DFT results

With HSE06-D3(BJ)//r²SCAN+rVV10, we obtain for the reaction GaMe3 → GaMe2* + Me* (dissociative adsorption) on bare Si(100), with buckled dimers (p(2×2)) (1.18 nm² cell) (remark: not checked against measurements) a reactant Ead (negative for exothermic adsorption) of -0.56 eV and a final-state energy referenced to the separated reactants of -3.04 eV.
Calculations on an O atom (neighbours Ga at 1.80 Å (which has 3 O), Ga at 1.89 Å (4 O), Zn at 2.13 Å (4 O); 2.6 Å from the defect) at an O vacancy (charge +1; the missing O was bonded to 1 Ga and 3 Zn; nearest metals Ga at 1.8 Å, Zn at 1.9 Å, Zn at 2.1 Å, Zn at 2.6 Å and Ga at 3.1 Å) in amorphous InGaZnO_x (In/Ga/Zn molar ratio 1/3/6) with HSE06 on r²SCAN geometries (remark: not checked against measurements; a learned potential made the glass; this form is never the stable one in HSE06) yield a ¹⁷O isotropic hfcc of -101 MHz, a ¹⁷O hyperfine coupling Axx (smallest-magnitude principal value) of -85.0 MHz, an intermediate-magnitude ¹⁷O A-tensor principal component of -86.0 MHz and a principal ¹⁷O hyperfine coupling constant of largest magnitude of -132 MHz.